Calculated properties

DFT-PBEsol predicts that Co2Pd3Ni2 (11-20) (R3m) (3.9-Å-thick slab) has a vacuum work function of 4.7 eV. optPBE-vdW gives the (100) surface of Pd8AgZn2 (C2/m) (13.1 Å film) (remark: doubtful: it includes the strain energy of another functional's geometry) an E_surf of 1.5 J m-2. M05 gives Mg2ZnCdTe4 (I-4) a computed band gap Eg of 3.6 eV. HSEsol gives Zr2Co2Sn (100) (P4/mbm) (14.2-Å-thick slab) a vacuum work function of 3.3 eV.